At the PET-MAD (a learned potential) level, oxygen on a monolayer of Ti on Rh on Sc(0001) shows an adsorption energy ΔE_O at θ = 1/4 ML of -6.80 eV, an incremental adsorption energy of O from 1/4 to 1/2 ML coverage of -6.68 eV, a ΔE_ads(O, 1/2 → 1 ML) of -6.08 eV and a surface-normal vibrational wavenumber of O at 1/4 ML of 433 1/cm.
According to PET-MAD (a learned potential), oxygen on a monolayer of Al on Nb(110) at -0.5% strain has an adsorption energy ΔE_O at θ = 1/4 ML of -5.58 eV, an incremental adsorption energy of O from 1/4 to 1/2 ML coverage of -5.55 eV, a ΔE_ads(O, 1/2 → 1 ML) of -6.03 eV and a surface-normal vibrational wavenumber of O at 1/4 ML of 338 1/cm.
At the HSE06 (free layers: 2, k points: 12, layers: 4) level, O/Re(0001) (ε = -1%) shows an adsorption energy ΔE_O at θ = 1/4 ML of -3.66 eV, an incremental adsorption energy of O from 1/4 to 1/2 ML coverage of -3.48 eV and a work function change at 1/4 ML of 0.08 eV.
At the PET-MAD (a learned potential) level, O/Th(111) (ε = +2%) shows an adsorption energy ΔE_O at θ = 1/4 ML of -6.64 eV, an incremental adsorption energy of O from 1/4 to 1/2 ML coverage of -6.46 eV, a ΔE_ads(O, 1/2 → 1 ML) of -6.62 eV and a surface-normal vibrational wavenumber of O at 1/4 ML of 361 1/cm.